{"formula": "Cr₂SbTe₆", "sg": "#162", "xc": "DFT-r2SCAN", "remark": "not the ground state", "density of states within about 0.2 eV of the Fermi level [states/eV per atom]": 0.524, "spin polarisation near the Fermi level [%]": -2.46, "shear modulus (Hill average) [GPa]": 12.05, "Young's modulus (Hill average) [GPa]": 32.33, "elastic constant C11 [GPa]": 74.39, "elastic constant C12 [GPa]": 27.05}
{"formula": "Ni₄Ti₃", "sg": "#148", "case": "Rh_Ni defect (14-fold site), 1 in every 16 substituted", "xc": "AM05", "density of states within about 0.4 eV of the Fermi level [states/eV per atom]": 0.850}
{"formula": "VMnMgP₂O₈F₂", "sg": "#2", "xc": "DFT-HSE06", "remark": "doubtful", "computed widest gap near the Fermi level [eV]": 1.508}
{"formula": "Hf2ZrS4Se2", "sg": "C2", "case": "sheet, 3 layers", "xc": "HSE06+D3", "cleavage energy [J/m²]": 0.3}
{"formula": "GaTlO₂", "sg": "#46", "case": "(010) surface plane, film 12.0 angstroms in thickness", "xc": "DFT-HSE06", "electron affinity [eV]": 2.2}
{"formula": "Pd₃NiY₄As₄", "sg": "#6", "xc": "DFT-r2SCAN", "formation energy [eV per atom]": -1.3}
{"formula": "Na₃Rb₂Br₅", "sg": "#12", "case": "V_Rb[0] defect, calculated in a cell of 30 atoms", "xc": "r2SCAN+rVV10", "net spin moment of the cell [μB]": 1, "largest spin moment on one atom [μB]": 0.115}
{"formula": "TiSc₄N₅", "sg": "#139", "xc": "DFT-r2SCAN", "density of states within about 0.4 eV of the Fermi level [states/eV per atom]": 0.157}
{"formula": "Ta2VO6", "sg": "P-31m", "case": "neutral H interstitial, 27-atom cell", "xc": "DFT-PBEsol", "remark": "doubtful: the moment doesn't fit the electron count, so bands are partly filled on this k-mesh", "computed gap between filled and empty levels [eV]": 0.000}
{"formula": "Ru₂YGe₂", "sg": "#139", "case": "(100) surface plane, film 4.2 angstroms in thickness", "xc": "DFT-HSE06", "density of states within about 0.2 eV of the Fermi level [states/eV per atom]": 0.763}
{"formula": "Zr2Pd9Ge", "sg": "P4/mmm", "case": "neutral Zr-on-Pd antisite (site 4 of 4), 24-atom cell", "xc": "DFT-HSE06", "density of states within about 0.4 eV of the Fermi level [states/eV per atom]": 0.268}
{"formula": "SnYCsCl₆", "sg": "#149", "case": "(11-20) surface plane, film 14.3 angstroms in thickness", "xc": "DFT-PBEsol", "surface energy [J/m²]": 0.2}
{"formula": "In2Al5As6Sb", "sg": "Cm", "case": "neutral Al vacancy (site 2 of 5), 42-atom cell, from the pure elements", "xc": "DFT-PBEsol", "remark": "doubtful", "formation energy [eV]": 3.6}
{"formula": "Zn₄TaZr₅", "sg": "#123", "case": "(110) surface plane, film 9.4 angstroms in thickness", "xc": "DFT-PBEsol", "surface energy [J/m²]": 1.9}
{"formula": "In₄Rh₆NbTi", "sg": "#139", "xc": "TM", "volume [Å³ per atom]": 16}
{"formula": "Zn₁₁Ca", "sg": "#141", "xc": "DFT (LDA)", "density of states within about 0.4 eV of the Fermi level [states/eV per atom]": 0.190}